an O vacancy near the interface of SiO2 on the polar faces of 4H-SiC (5.0 Å into the amorphous SiO2 from interface 1, the Si face, (0001), of 4H-SiC against SiO2) was studied in TASK (remark: one site in one model; one charge is only metastable; the same calculation in HSE06 missed its lab check), where its E(+2/+1) − E_V in terms of the 4H-SiC valence band edge equals -0.63 eV, its E(+2/0) − E_V in terms of the 4H-SiC valence band edge equals -0.85 eV and its E(+1/0) − E_V in terms of the 4H-SiC valence band edge equals -1.08 eV.